DFT results

DFT-PBEsol run on Co3NiCu (R3m), +0.8% uniaxial strain along [0001] finished: unit-cell edge length a = 2.449 Å, lattice constant c = 30.64 Å, calculated density = 9.359 g/cm³, mean NN distance = 2.435 Å, smallest first-neighbour distance of copper = 2.449 Å, longest center-to-vertex distance in the Cu coordination polyhedron = 2.544 Å